First-principles data

Within Boltzmann equation in r2SCAN+rVV10, hexagonal Mo₃W₃Cs₂Te₃Se₃ (space group P6̄) (temperature: 300) is found to have an isotropically averaged lattice contribution to the thermal conductivity at 300 K (vdW-corrected r2SCAN) of 1.97 W/mK, a minimum principal component of κph(300 K) from the BTE at the r²SCAN level of 0.42 W/mK, a κL,max/κL,min at 300 K (r2SCAN, BTE) of 12.01, a mean relative phonon linewidth at 300 K (BTE, r2SCAN) of 1.28 % and a fractional contribution of intermode tunnelling to κph at T = 300 K from the phonon Boltzmann equation in r2SCAN of 3.80 %.
Hg4MoO5 (space group P2/c) was studied in r2SCAN+rVV10, where its magnetic moment per atom equals 0.00 Bohr magnetons per atom.
Within DFT-PBEsol, cubic strontium lanthanum telluride SrLa₃Te₄ (space group Pm3̄m) is found to have a mean atomic volume of 33.1 A^3/atom.
monoclinic intermetallic Mg₂AgBi₂ (space group C2/m) was studied in r2SCAN+rVV10, from the Fermi surface, where its mean plasma energy ħω_p equals 4.18 eV.
YSbTe (space group P4/nmm) was studied in r2SCAN+rVV10, where its magnetic moment per atom equals 0.00 Bohr magnetons per atom.
Within r2SCAN+rVV10, hexagonal magnesium vanadium sulfide Mg₃VS₄ (space group P6₃/mmc) is found to have a computed bandgap energy of 1.72 eV.
Sc4ZrAu5 (space group R-3m) was studied in DFT (r2SCAN), where its magnetic moment per atom equals 0.00 Bohr magnetons per atom.
Within rev-vdW-DF2, monoclinic Pd₄Na₈TeS₇ (space group Pm) is found to have a mass density of 3.84 g/cm³ and an energy relative to competing phases of 24 meV atom⁻¹.
Within DFT (r2SCAN), cubic barium silver bismuth oxide Ba₃AgBi₄O₁₂ (space group Im3̄m) is found to have a magnetic moment per atom of 0.00 Bohr magnetons per atom.
Within DFT (r2SCAN), tetragonal SnIn₂HgMg₂Ge₂P₈ (space group P4̄) is found to have a computed bandgap energy of 1.31 eV.
trigonal Pd₂RhHf₂MgSb₃ (space group P3m1) was studied in DFT (r2SCAN), where its K0 equals 121 GPa.
monoclinic silver niobium molybdenum telluride Ag₂NbMo₂Te₆ (space group C2/m) was studied in r2SCAN+rVV10, where its K0 equals 49 GPa.
NaInSb2 (space group Pca21) was studied in r2SCAN+rVV10, where its mean atomic volume equals 31.6 A^3/atom.
NaP4N7 (space group C2/c) was studied in r2SCAN+rVV10, where its mass density equals 3.11 g/cm³, its energy relative to competing phases equals -47 meV atom⁻¹ and its atomisation energy per atom equals 4.74 eV atom⁻¹.
Within r2SCAN+U, W3TeO12 (space group P1) is found to have a mean atomic volume of 12.6 A^3/atom.
Within r2SCANh, monoclinic TiBaOF₄ (space group C2) is found to have a static εr of 9.5.
Within GW (G₀W₀@r2SCAN), rhombohedral cesium beryllium bromide CsBeBr₃ (space group R3m) is found to have a computed bandgap energy of 7.16 eV.
Within DFT-PBEsol, rhombohedral sodium carbide NaC₆ (space group R3̄m) is found to have a logarithmic average phonon frequency ω_log of 61.0 meV, a clean-limit London penetration depth of 49 nm, an intrinsic coherence length ξ0 of 23 nm, a relative width of the superconducting gap distribution on the Fermi surface of 73 % and a λ × mean-squared phonon energy of 7522 meV².
Within HSE06, on the structure from r2SCAN, hexagonal lanthanum titanium oxide La₂Ti₄O₁₁ (space group P6₃) is found to have a HSE06 electronic dielectric constant of 5.25.
Within DFT (r2SCAN), a (111)-oriented L12 Cu₃Pd surface (space group Pm3̄m) is found to have a surface energy σ of 1.51 J/m^2.
rhombohedral intermetallic CoNi₄Be₈ (space group R3̄m) was studied in PBEsol, Reuss's bound at 300 K, where its PBEsol-calculated K_Reuss at 300 K equals 169.8 GPa.
CoAl3O6 (space group R3) (temperature: 300, grain: 20) was studied in Boltzmann equation in r2SCAN, where its isotropic average of the lattice thermal conductivity tensor at 300 K (Boltzmann transport, r2SCAN meta-GGA) equals 35.81 W/mK, its minimum principal component of κph(300 K) from the BTE at the r²SCAN level equals 34.79 W/mK, its κL,max/κL,min at 300 K (r2SCAN, BTE) equals 1.09, its mean relative phonon linewidth at 300 K (BTE, r2SCAN) equals 0.57 %, its fractional contribution of intermode tunnelling to κph at T = 300 K from the phonon Boltzmann equation in r2SCAN equals 0.77 % and its average lattice thermal conductivity at 300 K for a grain size of 20 nm (r2SCAN) equals 10.2 W/mK.
rhombohedral MoO₂Cl₂ (space group R32) was studied in DFT (r2SCAN), where its shear modulus equals 6 GPa and its E-modulus equals 15 GPa.
Within hybrid DFT (HSE06), B3 BeS (temperature: 300) is found to have a HSE06 κph(300 K) along the crystallographic c axis from the Peierls–Boltzmann equation of 168.82 W/mK.
Experimentally, GeTe (R3m) has a cohesive energy of 589 kJ/mol (heats of formation). Experimentally, GeTe (rhombohedral, low-temperature, R3m) has a density of 6.2 g/cm³ (experimental density). rhombohedral GeTe (space group R3̄m) was studied in r2SCAN+rVV10, where its mass density equals 5.84 g/cm³, its energy relative to competing phases equals -36 meV atom⁻¹, its atomisation energy per atom equals 3.35 eV atom⁻¹ and its electronic DOS g(EF) equals 0.03 per eV per atom.
Within r2SCAN+rVV10 with the gap of HSE06, with independent particles, C (space group Immm) is found to have a maximum principal long-wavelength index of refraction of 2.59 and a WDD single-effective-oscillator energy Eo of 3.9 eV.
a (011̄2)-oriented trigonal cobalt gallium oxide Co₄Ga₂O₉ surface (space group P3̄c1) (nonmagnetic calculation) was studied in DFT (r2SCAN), where its surface energy σ equals 1.68 J/m^2.
Within HSEsol, trigonal copper scandium selenide CuScSe₂ (space group P3m1) is found to have a computed bandgap energy of 1.51 eV.
orthorhombic SrCN₂ (space group Pnnm) was studied in DFT (r2SCAN), where its mass density equals 3.15 g/cm³, its energy relative to competing phases equals -416 meV atom⁻¹ and its atomisation energy per atom equals 5.72 eV atom⁻¹.
Within DFT (r2SCAN), a (211)-oriented C15 Mg₂La surface is found to have an electron work function of 3.30 eV.
GaSi2Se (space group P-3m1) was studied in r2SCAN+rVV10, where its mean atomic volume equals 22.4 A^3/atom.
Within isotropic Eliashberg theory in r2SCAN, rhombohedral Mo₃Zr₃SiC₅ (space group R3m) is found to have an isotropic Eliashberg Tc (r2SCAN) of 5.3 K.